Calculated properties

| Compound | Space group | Case | Functional | Result |
|---|---|---|---|---|
| GeSiO4 | C2221 | - | HSE06@PBE | calculated minimum direct band gap 6.095 eV |
| Co3Ag3Sb2 (cobalt silver antimonide) | P4mm | tin at the antimony position (SnSb) (13-fold site), 12.5% Sn | optB88-vdW | electronic DOS in a window of about ±0.4 eV centered on the Fermi energy 0.912 states/eV per atom; spin polarization near the Fermi level -38.24 %; net magnetic moment of the simulation cell (spin only) 13.39 Bohr magnetons; largest on-site spin moment 1.442 Bohr magnetons |
| Al4SiO8 | C2/m | - | GGA-PBEsol | a 11.79 Å; b lattice parameter 2.865 Å; lattice constant c 9.052 Å |
| GaAlNP | R3m | germanium at the aluminum position (GeAl), 1 in 7 | GGA-PBEsol | electronic DOS in a window of about ±0.4 eV centered on the Fermi energy 0.126 states/eV per atom |